DFT results

* zirconium selenide (Zr5Se4) (#87): DFT-PBEsol energy of formation -1.2 eV/atom
* intermetallic MgY2Cu2 (#127): PET-OMAD-S (machine-learned potential) energy of formation -0.2 eV/atom
* vanadium boride (V3B2) (#127): BEEF-vdW (remark: doubtful: it includes the strain energy of another functional's geometry) energy of formation -0.7 eV/atom; vs experimental value: formation enthalpy -72.6 kcal/mol (298 K)
* AuGeP2 (#122): DFT (r2SCAN) energy of formation 0.0 eV/atom
* intermetallic RhPdAu7 (#44): MS-PBEl (remark: doubtful: it includes the strain energy of another functional's geometry) energy of formation 0.0 eV/atom
* YScAu2Ga2 (P-3m1): DFT (r2SCAN) energy of formation -0.9 eV/atom
* strontium iridium silicide (SrIrSi) (#198): DFT (LDA) (remark: doubtful: it includes the strain energy of another functional's geometry) energy of formation -0.7 eV/atom
* intermetallic ReWCr10 (#2): optB88-vdW (remark: doubtful: it includes the strain energy of another functional's geometry) energy of formation 0.0 eV/atom
* cesium rubidium bromide (CsRb4Br5) (#71): hybrid DFT (HSE06) energy of formation -1.9 eV/atom
* Heusler AlCu2Sc: SOGGA energy of formation -0.4 eV/atom
* radium gallium bromide (RaGa2Br6) (#146), sheet, 1 layer: rVV10 energy of formation -1.4 eV/atom
* gallium aluminum nitride (Ga2Al3N5) (#44): PBEsol+D3 (remark: doubtful: it includes the strain energy of another functional's geometry) energy of formation -1.3 eV/atom
* MgZrPtAg (F-43m): hybrid DFT (HSE06) (remark: doubtful: it includes the strain energy of another functional's geometry) energy of formation -0.6 eV/atom
* palladium gold bismuth antimonide (Pd3AuBi2Sb6) (#148): OFR2 (remark: doubtful: it includes the strain energy of another functional's geometry) energy of formation -0.3 eV/atom
* SnSi3Ge2C2 (#6): hybrid DFT (HSE06) (remark: doubtful: it includes the strain energy of another functional's geometry) energy of formation 0.6 eV/atom
* hafnium molybdenum zirconium nitride (HfMoZr4N6) (#6): DFT-PBEsol energy of formation -1.7 eV/atom
* AlHf4C2Se (#187): hybrid DFT (HSE06) (remark: doubtful: it includes the strain energy of another functional's geometry) energy of formation -1.0 eV/atom
* intermetallic Mo5Ag (#12): r2SCAN+SOC energy of formation 0.3 eV/atom
* Hg7ZnSe2Te4S2 (#1): DFT (r2SCAN) (remark: doubtful: it includes the strain energy of another functional's geometry) energy of formation -0.2 eV/atom
* intermetallic MnFe5 (#191): PET-OMat-S (machine-learned potential) energy of formation 0.2 eV/atom
* Mn9SiGe2 (P-3m1): DFT (r2SCAN) energy of formation -0.1 eV/atom
* intermetallic Ta3VMn2Os2 (#107): DFT (r2SCAN) energy of formation -0.2 eV/atom
* kermesite (Sb2OS2) (P-1), sheet, 1 layer: SevenNet-0+D3(BJ) (machine-learned potential) (remark: doubtful) energy of formation -0.6 eV/atom
* intermetallic Zr2Sn (#62): SG4 (remark: doubtful: it includes the strain energy of another functional's geometry) energy of formation -0.6 eV/atom